Mo-Ir-Co-Ni compound MoIrCoNi (No. 47) by LDA => enthalpy of formation -0.12 eV/atom